Computed values

We ran PBEsol on a (100)-oriented surface of Ag2CaGeSi (I4mm) (d_slab = 8.5 Å) and found that its ⟨dNN⟩ is 2.565 Å, its vertical distance between the film's topmost and bottommost nuclei is 6.939 Å and its separation of the closest pair of atoms is 2.327 Å.
We ran r2SCAN+rVV10 on a neutral Y-site vacancy (V_Y) (5-fold site) in YC (C2/m) (24-atom host supercell) and found that its density of states within about 0.4 eV of the Fermi energy is 0.489 states/eV per atom.
We ran r2SCAN on a neutral interstitial H atom (H_i) in SnPt6Nb (P4/mmm) (32-atom host supercell) and found that its maximum atomic displacement in the host lattice is 0.090 Å.
We ran r2SCAN+D3(BJ)-ATM on a substitutional Ge impurity at the N site (Ge_N) in La4N2Se3 (C2/c) (12.5% Ge substitution) and found that its total spin moment ms of the cell is 1 μB and its max. atomic spin moment ms is 0.356 μB.